Within SevenNet-l3i5 (machine-learned potential), a freestanding sheet of Bi2Se3 is found to have an energy of formation of -0.39 eV per atom. Within PBEsol, tetragonal HfCrFe2 in P4/mmm (uniaxial strain ∥ [001]: -1.2%) is found to have a density of states within about 0.2 eV of the Fermi level of 1.111 states/eV per atom, a mean Fermi velocity of 2.064 10⁵ m/s, an energy relative to the unstrained cell of 1.509 meV/atom and a uniaxial stress, positive in tension of -2.897 GPa. A freestanding sheet of InSe (+1% equibiaxial in-plane strain) was studied in PBE (remark: without LO-TO splitting), where its top optical phonon equals 212 cm⁻¹. Within LDA, monoclinic MgSnGe2N4 in Cm (at a pressure of 20 GPa) (remark: doubtful) is found to have a hole mass (harmonic mean over directions) of 0.684 m_e. Within PET-OMAD-S (machine-learned potential), tetragonal Ca2ZnO2Cl2 in I4/mmm (at a pressure of 15 GPa) is found to have a volume of 13.8 Å³ per atom. Within PBE, rhombohedral La2Ni17B3 in R-3m is found to have a lattice constant a of 8.765 Å and a lattice constant c of 12.21 Å. hexagonal TaSTe in P-6m2 was studied in r2SCAN, where its density of states within about 0.2 eV of the Fermi level equals 1.122 states/eV per atom. Within HSE06@PBE, wurtzite MgTe in P63mc (starting prototype: wurtzite) is found to have a theoretical band gap of 3.28 eV. In the lab, MgTe (P63mc) shows a band gap of 3.49 eV (β, wurtzite, direct).